We ran transition-state theory on optB88-vdW//r2SCAN+rVV10 (no better than guessing on published processes) on the initial uptake of Mo(CO)6 after the inhibitor trimethoxy(propyl)silane (100 Pa; a layer with a one-molecule gap in each cell wherever it stays) on bare W(110) versus amorphous Si3N4 with surface densities of 4.3 nm⁻² NH2 and 4.3 nm⁻² NH (precursor at 10 Pa) (remark: r2SCAN+rVV10 missed its lab check on sticking probabilities; first steps on ideal surfaces, not a film's selectivity; one patch of a glass that a learned potential made; the slab has a lower form; this approach missed its lab check on selectivity) and found that its log10 of the uptake rate ratio of W(110) to Si3N4 at 150 °C is 10.4.